DFT results

When a single H adatom on Au(100) is calculated with r2SCAN+rVV10, the distance to the nearest Au atom (at its lowest site) is 1.76 Å, the height above the clean surface's outermost atom (at its lowest site) is 1.00 Å, the Bader charge (at its lowest site) is -0.06 e and the magnitude of its Hirshfeld spin moment (at its lowest site) is 0.00 μB.